TaB2 in P6/mmm, interstitial Li
functional: optB86b-vdW on r²SCAN geometries
remark: not checked against measurements; it pushes an atom of B off its site
solution energy (against bulk Li): 5.79 eV

interstitial Y in phosphosilicate glass, one P to every eight Si, net charge +1, Fermi energy at midgap, cell average over ground-state sites
functional: r²SCAN+rVV10 on r²SCAN geometries
remark: not checked against measurements; the glass is a bond-switching model
solution energy (against bulk Y): -3.79 eV
solution energy (against a free Y atom): -8.12 eV

pentatitanium trisilicide in P6_3/mcm, B at an interstitial site, minimum-energy position, 6 Ti around B, α-B (rhombohedral) as the B source
functional: DFT (r2SCAN)
remark: not checked against measurements
solution energy (without zero-point energy): -1.07 eV

ZrB2 in P6/mmm, interstitial Mn
functional: optB86b-vdW on r²SCAN geometries
remark: not checked against measurements; may not be converged with the cell's size; it pushes an atom of B off its site
solution energy (against bulk Mn): 7.86 eV

vanadium(III) nitride in P-6m2, Os at an interstitial site
functional: PBEsol on r²SCAN geometries
remark: not checked against measurements; it pushes an atom of V off its site
solution energy (against bulk Os): 13.11 eV

moly disilicide in I4/mmm, substitutional Sb on the Mo site
functional: DFT (r2SCAN)
remark: not checked against measurements; may not be converged with the cell's size
solution energy (against bulk Sb and bulk Mo): 7.68 eV

tungsten monocarbide in P-6m2, substitutional Ir on the W site, chemical potentials bounded by the elemental phases or spontaneous vacancy formation, competing compounds not considered
functional: DFT (r2SCAN)
remark: not checked against measurements
solution energy (W-rich, Ir from bulk Ir): 1.90 eV
solution energy (C-rich, Ir from bulk Ir): 1.44 eV

niobium(III) nitride in P-6m2, substitutional Mn on the Nb site, chemical potentials bounded by the elemental phases or spontaneous vacancy formation, competing compounds not considered
functional: RPBE on r²SCAN geometries
remark: not checked against measurements
solution energy (Nb-rich, Mn from bulk Mn): 2.07 eV
solution energy (N-rich, Mn from bulk Mn): 0.16 eV